At the PET-OMAD-S (machine-learned potential) level, B11 TiAu (space group P4/nmm) shows a bulk modulus of 150 GPa. According to LDA, L12 TiPd3 (space group Pm-3m) (-1.6% axial strain in the [001] direction) (remark: doubtful) has a density of states within about 0.2 eV of the Fermi level of 0.309 states/eV per atom. According to GGA-PBEsol, layered hexagonal MgMoN2 (+2% isotropic strain within the (0001) plane) has an energy relative to the unstrained cell of 15.69 meV/atom and a mean in-plane stress, positive in tension of 12.93 GPa. According to r²SCAN, zincblende silicon carbide (8 GPa) has a theoretical smallest direct gap of 5.104 eV. As measured, SiC (3C, F-43m) at ambient pressure has a smallest direct gap of 6.0 eV (298 K). According to r²SCAN, trigonal TaHf2C3 (space group P-3m1) has a density of states within about 0.2 eV of the Fermi level of 0.212 states/eV per atom, a shear modulus (Hill average) of 217.5 GPa, a Young's modulus (Hill average) of 517.0 GPa, an elastic constant C11 of 561.3 GPa, an elastic constant C12 of 129.6 GPa and an elastic constant C13 of 139.6 GPa. According to GW (G0W0 from PBE), zincblende SiGe (-0.5% isotropic strain within the (001) plane) has a theoretical smallest direct gap of 2.621 eV. At the LDA level, niccolite (nickel arsenide) shows a density of states within about 0.2 eV of the Fermi level of 0.557 states/eV per atom and a mean Fermi velocity of 5.677 10⁵ m/s. According to LDA, orthorhombic AgAl3 (space group Cmmm) (using the CuAl3 cell parameters) (remark: doubtful) has a mean Fermi velocity of 10.09 10⁵ m/s.